{"compound": "MgPdBe4", "space_group": "F-43m", "method": "r2SCAN", "E_f [eV per atom]": -0.3}
{"compound": "AgScSe2", "space_group": "P-3m1", "system": "carriers: holes", "method": "full matrix elements in PBEsol, on HSE06's bands", "mobility of holes computed using the full matrix elements [cm² V⁻¹ s⁻¹]": 160}
{"compound": "BiAlTeO6", "space_group": "P-31c", "system": "temperature: 300", "method": "r2SCAN", "highest principal lattice thermal conductivity (LTC) at 300 K from an r2SCAN phonon BTE calculation [W/m-K]": 7.25, "mean κ_lat at 300 K with no phonon–isotope scattering (r2SCAN phonon BTE) [W/m-K]": 6.56, "Γ_4ph/Γ_total of heat-carrying phonons at 300 K (r2SCAN, BTE) [%]": 7.0, "MFP below which phonons contribute 50% of κ_lat at 300 K (r²SCAN, BTE) [nm]": 21.1, "lattice thermal conductivity along the a axis at 300 K from the Boltzmann transport equation with r2SCAN [W/m-K]": 7.25, "lattice thermal conductivity along the b axis at 300 K (BTE, r2SCAN) [W/m-K]": 7.25}
{"compound": "Hf(TeO3)2", "space_group": "R-3", "method": "r2SCAN+rVV10", "magnetic moment [μB/atom]": 0.0}